We ran r2SCAN+rVV10 on dimethylbis(methylcyclopentadienyl)hafnium adsorbed on a full inhibitor layer of aniline (bound by aniline → C6H6N* + ½ H2; 1.9 per nm²) on clean ruthenium (0001) surface (1.57 nm² cell) and found that its nearest-neighbour distance from the molecule's H to surface Ru is 2.66 angstrom, its Hf height of the precursor above the pristine layer's top heavy atom is 3.0 angstrom and its net charge of the adsorbed molecule by Bader charge analysis is -0.04 e.